initially clean NiSi(010) (Pnma setting, b the shortest axis) after adsorption of 7.1 O/nm², lateral cell area of 1.13 nm² by r2SCAN+rVV10 (remark: a rebuilt layer, which a real surface needn't reach; from a provisional projection; the starting surface has a lower form) -> mean ICOHP in the unmodified structure for the back bonds to Ni that remain intact when surface Si binds 3 added O and is lifted -2.27 eV, post-modification average ICOHP of the intact back-bonds to Ni from a raised surface Si coordinated to 3 added O -2.47 eV
amorphous 1:4:1 indium-gallium-zinc oxide, In atom (bonded to 5 O; to 6 O without the defect; 3.58 Å from the defect) at interstitial H (charge +1; as a hydroxyl; nearest metals Ga at 2.4 Å, Ga at 2.4 Å, Ga at 2.7 Å, In at 3.1 Å and Ga at 3.1 Å) by LAK on r2SCAN geometries (remark: such values missed their lab check, which had only other elements; a learned potential made the glass) -> C_Q (e²qQ/h) of ¹¹⁵In 183 MHz
HfO2, recoiling O atom, monoclinic baddeleyite structure, axes a < b < c, β = 99°, bonded to 4 Hf, 192-atom cell at 0 K, kicked about 3° off [100], 61° from pointing at a bonded neighbour, on a line that passes 1.1 Å from the O atom 2.8 Å ahead by r2SCAN molecular dynamics (remark: this method missed its lab check in oxides; from the kinematics of one head-on collision with a free atom) -> kinematic threshold energy Eth of incident H ions for any lasting lattice damage 184 eV, kinematic threshold energy Eth of incident He ions for any lasting lattice damage 64.0 eV, kinematic threshold energy Eth of incident B ions for any lasting lattice damage 42.6 eV, kinematic threshold energy Eth of incident F ions for any lasting lattice damage 41.3 eV, kinematic threshold energy Eth of incident Ar ions for any lasting lattice damage 50.2 eV, kinematic threshold energy Eth of incident As ions for any lasting lattice damage 70.7 eV
reactant-side complex (gas-phase protolysis, Hf(OH)3Cl + H2O → Hf(OH)4 + HCl), spin multiplicity 1 by PW6B95-D3(BJ)//ωB97X-D3(BJ) (remark: not checked against measurements) -> relative enthalpy ΔH at 298 K (isolated reactants taken as zero) -52.2 kJ mol⁻¹